{"compound": "CaNaP₃O₉", "space_group": "P1̄", "method": "r²SCAN", "me* [m_e]": 0.53}
{"compound": "C₂₄H₂₂Na₂O₁₂P₄", "space_group": "P1̄", "method": "r²SCAN+rVV10", "me* [m_e]": 5.70}
{"compound": "MnSb₂H₄F₁₆", "space_group": "P1̄", "method": "r²SCAN+U+rVV10", "me* [m_e]": 0.86}
{"compound": "Sc₃YO₆", "space_group": "P2₁/m", "method": "r²SCAN", "me* [m_e]": 1.10}
{"compound": "KRb₂CsI₄", "space_group": "P2/m", "method": "r²SCAN+rVV10", "me* [m_e]": 0.35}
{"compound": "WAmBaKO₆", "space_group": "F4̄3m", "method": "r²SCAN", "me* [m_e]": 2.60}
{"compound": "Rb2YbI4", "space_group": "I4/mmm", "method": "r²SCAN+rVV10", "me* [m_e]": 0.48}
{"compound": "AmNi₄O₈", "space_group": "C2/m", "method": "r²SCAN+U", "me* [m_e]": 2.80}
{"compound": "CuCaO₂", "space_group": "C2/m", "method": "r²SCAN", "me* [m_e]": 9.60}
{"compound": "NbFr₂Cl₆", "space_group": "Fm3̄m", "method": "r²SCAN+rVV10", "me* [m_e]": 9.20}
{"compound": "BiICl₂", "space_group": "C2/m", "method": "r²SCAN+rVV10", "me* [m_e]": 0.74}
{"compound": "Sn₂In₂CsCl₇", "space_group": "Imm2", "method": "r²SCAN+rVV10", "me* [m_e]": 1.30}
{"compound": "SrGa2I8", "space_group": "C2/m", "method": "r²SCAN+rVV10", "me* [m_e]": 0.67}
{"compound": "CrO(OH)", "space_group": "R3m", "method": "r²SCAN+U+rVV10", "me* [m_e]": 1.60}
{"compound": "Pd₂CuF₆", "space_group": "C2/c", "method": "r²SCAN+rVV10", "me* [m_e]": 18.00}
{"compound": "ScY₂Rb₃Se₆", "space_group": "C2/m", "method": "r²SCAN+rVV10", "me* [m_e]": 0.63}
{"compound": "ZrO₂", "space_group": "Pnma", "method": "r²SCAN", "me* [m_e]": 3.30}
{"compound": "YKSe₂", "space_group": "R3̄m", "method": "r²SCAN+rVV10", "me* [m_e]": 0.54}
{"compound": "GaAl3O6", "space_group": "P-1", "method": "r²SCAN", "me* [m_e]": 0.39}
{"compound": "GaLi₅S₄", "space_group": "P2₁/m", "method": "r²SCAN", "me* [m_e]": 0.54}
{"compound": "ZnLa₂SrO₅", "space_group": "I4/mcm", "method": "r²SCAN", "me* [m_e]": 0.95}
{"compound": "In₂K₃RbCl₆", "space_group": "C2/m", "method": "r²SCAN+rVV10", "me* [m_e]": 0.89}
{"compound": "Sb₃O₂F₅", "space_group": "P2/c", "method": "r²SCAN+rVV10", "me* [m_e]": 1.40}
{"compound": "WP₃O₉", "space_group": "Cc", "method": "r²SCAN+U", "me* [m_e]": 0.52}
{"compound": "ZnBa₂B₆O₁₂", "space_group": "P1̄", "method": "r²SCAN", "me* [m_e]": 0.68}
{"compound": "OsLiRb₃O₄", "space_group": "C2/c", "method": "r²SCAN", "me* [m_e]": 19.00}
{"compound": "Mn₂P₃O₁₀", "space_group": "P1̄", "method": "r²SCAN+U", "me* [m_e]": 7.60}
{"compound": "ZrN2I4", "space_group": "P-1", "method": "r²SCAN+rVV10", "me* [m_e]": 0.81}
{"compound": "Na2Au2UTe4", "space_group": "C2/m", "method": "r²SCAN+rVV10", "me* [m_e]": 3.50}
{"compound": "Ag₂GeSiS₄", "space_group": "Pmn2₁", "method": "r²SCAN", "me* [m_e]": 0.70}
{"compound": "PtTl₂Rb₂O₆", "space_group": "C2/m", "method": "r²SCAN", "me* [m_e]": 0.63}
{"compound": "Ir₃LaBa₄O₁₂", "space_group": "C2/m", "method": "r²SCAN", "me* [m_e]": 3.50}